Task: estimate the DFT-r2SCAN result for the trigonal W2ZrN4 (0001) surface [P-3m1].
Answer: surface energy 0.05 J m-2

Task: estimate the r²SCAN, from the Fermi surface result for cubic Al12Be12RuLi4 [I-43m].
Answer: mean plasma energy ħω_p 4.05 eV

Task: estimate the r²SCAN with the gap of HSE06, with independent particles result for Ni2MnS3 [P63/mmc].
Answer: Im(ñ) of the film at 193 nm 1.34 and film RI at 193 nm 2.44

Task: estimate the DFT-r2SCAN result for Al2SiO5 [R32].
Answer: mass per unit volume 3.25 g/cm^3, signed distance to the hull of all other phases (positive above) 28 meV/atom and cohesion energy 6.44 eV/atom
Experiment gives Al2SiO5 (andalusite, Pnnm) a density of 3145 kg/m³, or 3.145 g/cm³ (single crystal).

Task: estimate the Boltzmann equation in r²SCAN+rVV10 result for beta-magnesium arsenide (temperature: 300).
Answer: mean κ_lat at T = 300 K obtained by solving the phonon Boltzmann equation with r2SCAN force constants 2.26 W/m-K, worst-direction phonon thermal conductivity kph at 300 K (Boltzmann transport, r2SCAN) 2.15 W/m-K, ratio of maximum to minimum directional lattice thermal conductivity at 300 K from the Boltzmann transport equation with the r2SCAN functional 1.16, r2SCAN Boltzmann-equation mean phonon linewidth relative to frequency at 300 K 4.03 % and proportion of κL due to wave-like phonon tunnelling at 300 K (Boltzmann equation, r2SCAN) 8.61 %

Q: What does r²SCAN+rVV10 give for the (10-10) surface plane of rhombohedral nitrogen trifluoride (NF3) [R3m]?
A: The surface energy is 0.08 J m-2.

Q: What does DFT-HSE06 give for rhombohedral MgTiB2O6 [R-3]?
A: The theoretical smallest direct gap is 4.69 eV.

Q: What does DFT-r2SCAN give for orthorhombic Tc9Mo2Ta9 [Pmmm]?
A: The elastic shear modulus is 140 GPa and the E-modulus is 358 GPa.

Task: estimate the Boltzmann equation in PET-MAD, on a structure that the potential relaxed and DFT didn't result for hexagonal YCsO2 [P63/mmc] (temperature: 300).
Answer: wave-like tunneling fraction of κL at 300 K from the Boltzmann transport equation with a machine learning potential 2.39 %, fractional four-phonon scattering rate Γ4/Γ_tot of heat-carrying phonons at 300 K from the Boltzmann transport equation (BTE) using an ML interatomic potential 12.1 %, Λ50 at 300 K (phonon BTE, MLIP) 21.3 nm, lattice thermal conductivity κa at 300 K (Boltzmann transport, ML potential) 9.36 W/m-K, κ_lat along the b axis at 300 K from the phonon Boltzmann equation with a machine-learned potential 9.36 W/m-K and phonon thermal conductivity along the c axis at 300 K from the BTE with an ML potential 5.08 W/m-K

Q: What does r²SCAN+rVV10 give for Li3Y4MgSn4Bi4 [P-4m2]?
A: The ΔEf is -0.69 eV/atom.

Q: What does rev-vdW-DF2 give for trigonal thallium fluoride (TlF) [P-3m1]?
A: The ΔEf is -1.74 eV/atom.
Experimentally, TlF (Pbcm) has a formation enthalpy of -325 kJ/mol (298 K).

Task: estimate the DFT-r2SCAN result for the cubic BiNb7 (211) surface [Pm-3].
Answer: vacuum work function 3.78 eV

Q: What does DFT-r2SCAN give for spinel MgGa2O4 [Fd-3m] (temperature: 300)?
A: The κL along the highest-κ direction at 300 K (r2SCAN, BTE) is 22.45 W/m-K, the average lattice thermal conductivity κL at 300 K without isotope scattering (Boltzmann transport equation, r2SCAN) is 22.74 W/m-K, the four-phonon scattering rate of heat-carrying phonons normalized to their total rate at 300 K (Boltzmann equation, r2SCAN functional) is 2.9 %, the phonon mean free path at 50% cumulative lattice thermal conductivity at 300 K (BTE, r2SCAN) is 151.2 nm, the a-axis lattice thermal conductivity at 300 K (r2SCAN, phonon BTE) is 22.45 W/m-K and the lattice contribution to the thermal conductivity along b at 300 K (Boltzmann transport, r2SCAN meta-GGA) is 22.45 W/m-K.
As measured, MgGa2O4 (Fd-3m) has a thermal conductivity of 16.26 W/(m K) (spinel, single crystal, 298 K).

Task: estimate the anisotropic Eliashberg theory in r²SCAN result for MgAl3 [P4/mmm] (spin-orbit: if heavy).
Answer: anisotropic Eliashberg Tc (r2SCAN, with any spin-orbit correction) 0.7 K

Q: What does Boltzmann equation in r²SCAN+rVV10 give for Mn3VS4 [Pm-3m] (temperature: 300)?
A: The r2SCAN Boltzmann-equation mean phonon linewidth relative to frequency at 300 K is 2.80 % and the proportion of κL due to wave-like phonon tunnelling at 300 K (Boltzmann equation, r2SCAN) is 3.00 %.

Q: What does a thermal average over PBEsol's bands (fitted to HSE06's, with spin-orbit coupling) give for cubic SnPtZr [F-43m] (carriers: holes)?
A: The hole transport effective mass m*σ from HSE06 bands is 0.804 m₀.